Computed values

At the ωB97X-D3(BJ) level, gaseous Ru(allyl)Cl(CO)2 (name: (allyl)dicarbonylchlororuthenium) shows a smallest C-Ru-allyl angle of 92 degrees, a largest C-Ru-allyl angle of 136 degrees and a Cl-Ru-allyl angle of 97 degrees.